Calculated properties

We ran r2SCAN on HSE06 geometries on F on O's site next to Nb on Zr's site in monoclinic ZrO2 in P21/c (charge +1, spin 1/2, on the O site with 3 Zr at a mean 2.09 Å, about C1 symmetry, nucleus: Nb with 6 O at 1.99 to 2.22 Å and 1 F at 2.23 Å, part of the defect and with the most spin) (remark: transition-metal guests' couplings missed their lab check; the orbital term is left out, and may be large; in a test radical the isotropic part was over 25% off the all-electron value) and found that its anisotropic hyperfine constant b of ⁹³Nb (A∥ = a + 2b) is -97.5 MHz.

We ran rev-vdW-DF2 on the band of the symmetric N-H stretch of NH2 bonded to two Ru (2 modes per cell) at the reacting site after the step N2H4 → NH2* + NH2* (N2H4 dissociates at its N-N bond) on uncovered (0001) face of ruthenium (cell covering 1.0 square nanometres) (remark: not checked against measurements; the product may have lower forms) and found that its IR band intensity per simulation cell (electric field along the surface normal) is 0.6 km/mol.

We ran r2SCAN with semicore states on an O atom (bonded to 4 In at 2.13 to 2.40 Å) (the lower in coupling of 2 such) in amorphous InZnO_x (In/Zn = 5/1) (quenched structure 5, no defects) (remark: such values missed their lab check; a learned potential made the glass) and found that its ¹⁷O QCC (C_Q) is 2.12 MHz.

We ran ωB97M-V/SMD//B3LYP-D4 on the first intermediate of Si–Ge bond scission in Si(OH)$_{3}$-GeH$_{3}$ (SiGe cluster model) by aqueous NH$_{2}$O⁻ (3 further explicit waters, etchant at 1 mol/L, associative path; at this point: adduct) and found that its Wiberg bond index of the Si–Ge bond to the leaving group is 0.81, its IAO charge on the central Si atom is 1.56 e and its IAO partial charge of the leaving germanium atom is 0.07 e.

When Si–Ge oxidation by HO$_{2}$⁻(aq) in SiGe modeled as the Si(GeH$_{3}$)(OH)F-GeH$_{3}$ cluster (explicit solvation by 3 extra waters, 1 molar etchant, oxidation in more than one elementary step) is calculated with ωB97M-V/C-PCM//B3LYP-D4 (remark: this method missed its lab check), the complexation free energy at 25 °C (reactant complex minus separated reactants) is -29.6 kJ/mol, the G(TS1) − ΣG(isolated reactants) at 25 °C (Si–O bond formation and 2 H transfers) is 10.5 kJ/mol, the Gibbs free energy of the first intermediate (adduct) relative to the separated reactants at 25 °C is -35.5 kJ/mol, the Gibbs free energy of TS2 (Si–Ge bond cleavage) relative to the separated reactants at 25 °C is -28.9 kJ/mol, the G(INT2) − G(separated reactants) at 25 °C (bond broken, new group on the center) is -45.6 kJ/mol and the Gibbs energy of the third transition state relative to the separated reactants (Ge-O forms, O-O breaks and H transfer, 25 °C) is -2.3 kJ/mol.

We ran HISS on V$_{\mathrm{O}}$-Al$_{\mathrm{Si}}$ in alpha-quartz silica in P3$_{2}$21, no. 154 (total magnetic moment 0 μB for q = +1 and 1 μB for q = 0, metastable configuration at q = 0) (remark: one charge is never the lowest (negative U); this method missed its lab check) and found that its donor level (+/0) above E$_{v}$ is 6.59 eV and its donor ionization energy (+/0) is 2.39 eV.

When Au boundary self-diffusion along the Σ5 (210)[001] symmetrical tilt GB in fcc Au is calculated with RPBE (remark: the same calculation in r2SCAN missed its lab check; may depend on the cell's width), the E$_{m}$(Au_i) along [001], self-interstitial is 0.25 eV and the E$_{m}$(Au_i) along [1-20], self-interstitial is 0.22 eV.

We ran r2SCAN on PBEsol geometries on nickel atoms randomly occupying aluminum lattice sites in Al (aluminum) in Fm-3m, no. 225 (c = 12.0/100 per lattice site) and found that its approximate percentage of the projected density of states at E$_{F}$ on Al atoms is 50 % and its approximate percentage of the projected density of states at E$_{F}$ on Ni atoms is 50 %.

We ran HSE06 hybrid DFT on carbon on the oxygen site near the interface of a-HfO$_{2}$ on a-InGa$_{3}$Zn$_{2}$O$_{8}$ (z = 6.8 Å into amorphous InGa$_{3}$Zn$_{2}$O$_{8}$, with z = 0 at interface 2) (remark: one site in one model; one charge is only metastable; the glass itself may hold the carrier; the defect moves or rebonds away from this site; includes a wider rearrangement of the stack; an unsure charge correction; its depth differs with its charge; this method missed its lab check) and found that its +6/+4 CTL referenced to the VBM of amorphous InGa$_{3}$Zn$_{2}$O$_{8}$ is 3.42 eV.

We ran HSE06 hybrid DFT on Sr$_{\mathrm{Hf}}$-N$_{\mathrm{O}}$ in monoclinic hafnium oxide in P2$_{1}$/c, no. 14 (most favourable atomic arrangement for each defect charge) (remark: the supercell may bias an open shell's anisotropy; not checked against measurements) and found that its change in defect formation energy at -1.5% volumetric strain under hydrostatic deformation, charge state +2, Fermi level at the VBM is 232 meV, its change in defect formation energy at +1.5% volumetric strain under hydrostatic deformation, charge state +2, Fermi level at the VBM is -260 meV, its formation energy at -2% (001) biaxial strain relative to the unstrained crystal, charge state +2, Fermi level at the valence band maximum is 300 meV, its formation energy at +2% (001) biaxial strain relative to the unstrained crystal, charge state +2, Fermi level at the valence band maximum is -469 meV, its change in defect formation energy at -1% strain under uniaxial stress along [100], charge state +2, Fermi level at the VBM is 23 meV and its change in defect formation energy at +1% strain under uniaxial stress along [100], charge state +2, Fermi level at the VBM is -37 meV.

When a Ga atom (bonded to 4 O; 3.50 Å from the defect) at interstitial H (charge -1; as H on metal; nearest metals Ga at 1.6 Å, Ga at 2.1 Å, In at 3.1 Å, Ga at 3.3 Å and Ga at 3.4 Å) in amorphous In-Ga-Zn-O (In:Ga:Zn = 1:4:1) is calculated with LAK on r2SCAN geometries (remark: such values missed their lab check; a learned potential made the glass; usually not the lowest form at this charge; includes a lasting rearrangement of the glass), the ⁷¹Ga quadrupolar coupling constant C_Q is 19.3 MHz.

When V$_{\mathrm{O}}$-Mg$_{\mathrm{Ti}}$ in rutile titanium dioxide in P4$_{2}$/mnm, no. 136 (charge +1, spin 1/2, about C1 symmetry, nucleus: O with 3 Ti at 1.92 to 2.10 Å, 2.59 Å from the atom with the most spin) is calculated with DD-PBE0 on HSE06 geometries (remark: this charge is never the stable one), the ¹⁷O A$_{iso}$ is -9.45 MHz, the uniaxial hyperfine constant b of the oxygen-17 nucleus (A∥ = a + 2b) is -10.8 MHz and the spin density integrated over the atom's Voronoi cell is 0.064 electrons.

We ran r2SCAN ΔSCF on Si on Ge's site next to Y on Ge's site in alpha-quartz GeO2 in P3121 (charge -1, atom: O with 1 Si at 1.58 Å and 1 Y at 2.10 Å, 1.6 Å from the defect) (remark: such values missed their lab check) and found that its O 1s binding energy shift with respect to the pristine bulk is -2.18 eV, its O 1s BE shift due to initial-state effects, relative to the perfect lattice is -2.49 eV and its final-state contribution to the O 1s core-level shift relative to the perfect crystal is 0.31 eV.

We ran HSE06-D3(BJ)//r2SCAN+rVV10 on the etch step *InF3 + HF(g) → *InF3-F + H (on 1 O) (HF splitting its H-F bond) on fluorinated bixbyite In$_{2}$O$_{3}$(111) at 10.1 F/nm² (at a site with one In that starts bonded to O at 2.09, O at 2.17, O at 2.29, F at 2.11, F at 2.16 and F at 2.24 Å, 1.78 nm² cell) (remark: one edge is a state of the slab's back; the surface has many forms, and lower ones may exist) and found that its theoretical E$_{g}$ of the thin slab before reaction, surface states included is 2.50 eV, its E$_{HOMO}$ (slab, before reaction, vs. vacuum) is -8.45 eV, its slab LUMO energy vs. vacuum before the reaction step is -5.96 eV and its theoretical HOMO–LUMO gap of the thin slab at the transition state, including surface states is 2.52 eV.

We ran optB88-vdW//rev-vdW-DF2 on the reaction NH3* + Cl* → NH2* + HCl* on Ir(111) precovered with 7.8 Cl per nm² (1.03 nm² cell) (remark: not checked against measurements; the layer rearranges into a higher form than its reference, and a lower one may exist; the search may have missed a lower arrangement of the layer) and found that its reaction energy with each species adsorbed separately is 1.47 eV.

When an O atom (bonded to 2 In, 1 Ga and 1 Zn at 1.85 to 2.28 Å) in amorphous In-Ga-Zn oxide (In:Ga:Zn = 5:1:6) (defect-free, quenched sample 7) is calculated with r2SCAN with semicore states (remark: such values missed their lab check; a learned potential made the glass), the ¹⁷O QCC (C_Q) is -1.92 MHz.

When an O vacancy with added H near the interface of amorphous Al2O3 on monolayer MoS2 (1.5 Å into the amorphous Al2O3 from interface 1) is calculated with r2SCAN+rVV10 (remark: one site in one model; includes a wider rearrangement of the stack; a lower structure may be missing; the passivant doesn't stay bonded at the defect; an unsure charge correction; its depth differs with its charge; not checked against measurements), the ΔE$_{rxn}$ for passivation against H$_{2}$ molecules at a mid-gap E$_{F}$ of monolayer MoS$_{2}$ (negative exothermic) is -0.71 eV.

When a free-standing [10-10] NW (diameter 0.46 nm) of Al$_{3}$Ir in P6$_{3}$/mmc, no. 194 (8 atoms/cell, cell formula Al$_{6}$Ir$_{2}$) is calculated with RPBE on rescaled r2SCAN geometries (remark: not checked against measurements; partly reconstructed from the ideal cut), the excess energy with respect to bulk at 0 K is 1.275 eV atom⁻¹ and the (E − E$_{bulk}$)/A at 0 K (A the nominal surface area) is 1.50 J/m^2.

When a bilayer of SnSSe (S-Sn-Se from the bottom) on ZrS2 in AbC CbA stacking (sites lettered from the bottom, anions in capitals, strained to a common lattice) is calculated with rev-vdW-DF2 (remark: not checked against measurements; sensitive to the choice of valence shells), the relative stacking energy (AbC AcB set to zero) is 75.56 meV per unit cell and the perpendicular distance between facing atomic planes of neighbouring layers is 3.539 angstrom.

When a regular Si-N bond near the interface of nitrided SiO$_{2}$ on the polar faces of 4H-SiC (0.3 Å into the amorphous SiO2 from interface 1, the Si face, (0001), of 4H-SiC against nitrided SiO2, total charge 0, reaction: Si-N + NH3 → Si-NH2 + H-N) is calculated with r2SCAN+rVV10 (remark: one path at one site in one model; more than one step, with one saddle converged; not checked against measurements), the energy of the transition state with respect to the neutral site plus free NH$_{3}$ is 2.85 eV.

We ran DFT-LDA on an antiparallel bilayer of WGe2N4 in AbBcBbA CbBaBbC stacking (sites lettered from the bottom, anions in capitals) (remark: not checked against measurements) and found that its energy of the valence band top measured from the vacuum level above is -5.424 eV and its CBM energy referenced to the top-surface vacuum level is -4.214 eV.

We ran HSE06 on r2SCAN geometries on Be-doped AlSb (F-43m, 5.4×10²⁰ cm⁻³, 3.12% of Al sites substituted) (neutral dopants in a periodic supercell, lattice constants fixed at the undoped r2SCAN+rVV10 values, without SOC) (remark: not checked against measurements) and found that its hole Fermi energy (E$_{v}$ − E$_{F}$) with the acceptors replaced by host atoms and their holes compensated by jellium is 0.180 eV.

We ran optB88-vdW//rev-vdW-DF2 on H$_{2}$* → 2 H* on CO-precovered Mo(110) (12.5 CO/nm²) (1.12 nm² of surface per periodic cell) (remark: the same calculation in rev-vdW-DF2 missed its lab check on clean surfaces' barriers; getting through the layer probably has a higher barrier) and found that its reverse E$_{a}$ relative to isolated adsorbed products is 1.57 eV.

We ran r2SCAN meta-GGA on ZrB$_{2}$ (zirconium diboride) in P6/mmm, no. 191 (structure type AlB$_{2}$, tensile axis ∥ [10-10], other σ$_{ij}$ = 0) and found that its spacing of the B-B neighbours stretched most by the load at 0% strain in tension is 1.829 angstrom, its spacing of the B-B neighbours stretched most by the load at 1% strain in tension is 1.850 angstrom, its spacing of the B-B neighbours stretched most by the load at 2.5% strain in tension is 1.884 angstrom, its spacing of the B-B neighbours stretched most by the load at 5% strain in tension is 1.949 angstrom, its spacing of the B-B neighbours stretched most by the load at 7.5% strain in tension is 2.040 angstrom and its spacing of the B-B neighbours stretched most by the load at 8.8% strain in tension is 2.100 angstrom.